Calculated properties

When LiCaZn₂Ge₂ (P-3m1, No. 164) is calculated with r²SCAN, the ρ is 4.87 g cm⁻³, the decomposition energy (negative if stable) is 21 meV/atom, the energy of cohesion is 2.83 eV per atom and the Fermi-level density of states is 0.35 per eV per atom.
When Nb₂₅S₄₈ (Cm, No. 8) is calculated with r²SCAN, the ρ is 4.38 g cm⁻³, the decomposition energy (negative if stable) is -2 meV/atom, the energy of cohesion is 5.38 eV per atom and the Fermi-level density of states is 0.29 per eV per atom.
We ran r²SCAN on Sc₅Pt₃ (P6₃/mcm, No. 193) and found that its ρ is 8.68 g cm⁻³, its decomposition energy (negative if stable) is 29 meV/atom, its energy of cohesion is 5.72 eV per atom and its Fermi-level density of states is 0.91 per eV per atom.
We ran r²SCAN on Mg₁₄AgIn (P4/mmm, No. 123) and found that its ρ is 2.67 g cm⁻³, its decomposition energy (negative if stable) is 34 meV/atom, its energy of cohesion is 1.85 eV per atom and its Fermi-level density of states is 0.36 per eV per atom.
When HeV₈C₈ (Imm2, No. 44) (spin-paired calculation) is calculated with r²SCAN, the ρ is 5.52 g cm⁻³, the energy of cohesion is 5.94 eV per atom and the Fermi-level density of states is 0.332 per eV per atom.
We ran r²SCAN+rVV10 on GaGe2Bi (I-42d) and found that its ρ is 6.48 g cm⁻³, its decomposition energy (negative if stable) is 107 meV/atom, its energy of cohesion is 3.31 eV per atom and its Fermi-level density of states is 0.07 per eV per atom.
When ScHfGaGe₃ (Amm2, No. 38) is calculated with GGA-PBEsol, the ρ is 8.11 g cm⁻³, the decomposition energy (negative if stable) is 20 meV/atom and the Fermi-level density of states is 0.39 per eV per atom.
When Nb₂Te (P4/nmm, No. 129) is calculated with r²SCAN+rVV10, the ρ is 8.03 g cm⁻³, the decomposition energy (negative if stable) is 3 meV/atom, the energy of cohesion is 5.70 eV per atom and the Fermi-level density of states is 0.74 per eV per atom.
When Cu₂HgSiTe₂S₂ (C2, No. 5) is calculated with r²SCAN+rVV10, the ρ is 6.10 g cm⁻³, the decomposition energy (negative if stable) is 71 meV/atom and the energy of cohesion is 3.39 eV per atom.
We ran rev-vdW-DF2 on Ni₂AsTe₂ (P6₃/mmc, No. 194) and found that its ρ is 7.62 g cm⁻³, its decomposition energy (negative if stable) is 8 meV/atom and its Fermi-level density of states is 0.68 per eV per atom.
When Ni₇RhSi₈ (P-1, No. 2) is calculated with r²SCAN, the ρ is 6.28 g cm⁻³, the decomposition energy (negative if stable) is 2 meV/atom, the energy of cohesion is 5.23 eV per atom and the Fermi-level density of states is 0.25 per eV per atom.
We ran r²SCANh on Y₄TiN₅ (I4, No. 79) and found that its ρ is 5.78 g cm⁻³ and its decomposition energy (negative if stable) is 97 meV/atom.